Simulation summary

MnCo2Al3 (P4/mmm); DFT (r2SCAN); maximum magnetic moment on an individual atom: 2.80 Bohr magnetons; magnetization: 0.00 T; absolute spin polarisation at the Fermi level: 0.00 %; FM stabilisation energy against the most favourable competing order: -17.9 meV per magnetic atom
tetragonal Co2Ti10CN4I3 (P-4m2); DFT (r2SCAN) (remark: the magnetic order is undecided); maximum magnetic moment on an individual atom: 1.65 Bohr magnetons; magnetization: 0.07 T; absolute spin polarisation at the Fermi level: 5 %; FM stabilisation energy against the most favourable competing order: 0.0 meV per magnetic atom
triclinic CsNiO2 (P1); r²SCAN+U; maximum magnetic moment on an individual atom: 1.78 Bohr magnetons; magnetization: 0.03 T; FM stabilisation energy against the most favourable competing order: -79.3 meV per magnetic atom
orthorhombic BaRu2O4 (Pmmn); DFT (r2SCAN) (remark: the magnetic order is undecided); maximum magnetic moment on an individual atom: 0.66 Bohr magnetons; magnetization: 0.00 T; FM stabilisation energy against the most favourable competing order: 0.0 meV per magnetic atom
Ag2NiGa2Te5 (C2); hybrid DFT (HSE06); maximum magnetic moment on an individual atom: 1.45 Bohr magnetons; magnetization: 0.00 T; FM stabilisation energy against the most favourable competing order: -15 meV per magnetic atom
tetragonal TiV4GeB2 (I4/mcm); DFT (r2SCAN); maximum magnetic moment on an individual atom: 0.52 Bohr magnetons; magnetization: 0.00 T; absolute spin polarisation at the Fermi level: 0.00 %; FM stabilisation energy against the most favourable competing order: -5 meV per magnetic atom
Ce2O2Se (I4/mmm); DFT (r2SCAN); maximum magnetic moment on an individual atom: 0.91 Bohr magnetons; magnetization: 0.24 T; FM stabilisation energy against the most favourable competing order: 2 meV per magnetic atom
tetragonal Nb3ZnH (P4_2/mmc); DFT (r2SCAN) (remark: the magnetic order is undecided); maximum magnetic moment on an individual atom: 0.05 Bohr magnetons; magnetization: 0.05 T; absolute spin polarisation at the Fermi level: 1 %; FM stabilisation energy against the most favourable competing order: 0.0 meV per magnetic atom